Computed values

1. zinc metasilicate (ZnSiO3) (space group R32, rhombohedral): DFT-PBEsol bulk modulus 231 GPa [lab value: ZnSiO3 (ilmenite): bulk modulus 216 GPa (K' assumed 4, static compression XRD)]
2. Lu1 Se4 Ta1 (space group P-4m2, tetragonal): SevenNet-0 (machine-learned potential) bulk modulus 77 GPa
3. Ni3 Pd4 (space group R-3m, rhombohedral): MACE-MPA-0 (machine-learned potential) bulk modulus 170 GPa
4. In2PAs (space group P3m1): SevenNet-0 (machine-learned potential) bulk modulus 50 GPa
5. Ga1 N4 Y3 (space group P-43m, cubic): SevenNet-l3i5 (machine-learned potential) bulk modulus 119 GPa
6. cadmium thiogallate (CdGa2S4) (space group Fd-3m, cubic): DFT-PBEsol bulk modulus 82 GPa
7. Al2 Co1 Ni1 (space group R3m, rhombohedral): PET-OMat-S (machine-learned potential) bulk modulus 130 GPa
8. Pb2SeTe (space group P4/mmm), at 1.5 GPa: PET-OMat-S (machine-learned potential) bulk modulus 49 GPa
9. YSc2InAs4 (space group I4/mmm): DFT-r2SCAN bulk modulus 83 GPa
10. Nb1 Si8 Ti1 V2 (space group Pmm2, orthorhombic): MACE-MPA-0 (machine-learned potential) bulk modulus 145 GPa
11. TaO (space group Pm-3m): MACE-MPA-0 (machine-learned potential) bulk modulus 229 GPa
12. zinc-blende AlAs (space group F-43m): MACE-MPA-0+D3(BJ) (machine-learned potential) bulk modulus 91 GPa [lab value: bulk modulus 77 GPa (zincblende)]
13. wurtzite zinc telluride: DFT-r2SCAN bulk modulus 50 GPa [lab value: ZnTe (zincblende, F-43m): bulk modulus 51 GPa]
14. infinite-layer CaFeO2 (space group P4/mmm, tetragonal), using the CaCuO2 cell parameters: DFT-PBEsol bulk modulus 118 GPa
15. BaSrOSe (space group P4/mmm): DFT-PBE bulk modulus 48 GPa
16. scandium aluminate (ScAlO3) (space group R3c, rhombohedral): MACE-MPA-0 (machine-learned potential) bulk modulus 180 GPa [lab value: ScAlO3 (GdFeO3-type perovskite, Pnma): bulk modulus 218 GPa (isothermal, from high-pressure compression)]